Within r2SCAN+rVV10, the reaction O-H* + O-Ru(C5H5)* → (O)2Ru* + CpH (later ligand exchange; following O-H* + RuCp2 → O-Ru(C5H5)* + CpH; the grafted Ru is bonded to one O and one OH of the surface) on amorphous SiO2 with 4.1×10¹⁴ OH/cm² (1.45 nm² surface cell) (remark: one patch of a glass that a learned potential made) is found to have a q_B(reacting O, TS) of -1.39 e, a q_B(reacting H, TS) of 0.22 e and a q_B(reacting Ru, TS) of 0.96 e.